Computed values

According to PET-OMat-S (machine-learned potential), a freestanding sheet of HfZrSn2Te8 (-1.5% biaxial strain in its plane) has an E_strain of 3.166 meV/atom and a mean normal membrane stress (tension positive) of -0.711 N/m.